crystal	space group	functional	remark	alloy formation enthalpy from the P63mc parent compounds BeO and MgO [meV per atom]
Mg3BeO4	Cm	DFT (r2SCAN)	doubtful: the cell and its end members may not have kept one structure	108.1
MgBeO2	Pmc21	mBEEF	-	81.75